Computed values

1. Mo(CO)⁺ + NO⁻ channel in the electron-impact ion-pair dissociation of gas-phase Mo(CO)(NO): r2SCAN-D4//ωB97X-D3(BJ) (remark: not checked against measurements; a ground state's spin is unsure) thermochemical threshold at 0 K 9.60 eV